Calculated properties

RuCo$_2$NiSi$_8$ (No. 65) by DFT (PBEsol) -> formation energy -0.48 eV per atom
NaMgBO$_3$ (No. 15) by DFT (PBE) -> formation energy -2.32 eV per atom
CSi$_3$O$_8$ (No. 5) by DFT (PBE) -> formation energy -2.28 eV per atom
La$_7$Pd$_3$ (No. 186) by optB86b-vdW (remark: doubtful: it includes the strain energy of another functional's geometry) -> formation energy -0.50 eV per atom